At the r2SCAN+rVV10 level, CsAgHfTe2S (space group No. 11) shows a volume of 30.1 Å³/atom. At the r2SCAN level, ScGaS2 (space group No. 166) shows a volume of 21.0 Å³/atom. At the r2SCAN+rVV10 level, Cs2GaReN4 (space group I-4) shows a volume of 19.0 Å³/atom. According to r2SCAN, BaAl2HfO6 (space group No. 2) has a volume of 14.0 Å³/atom.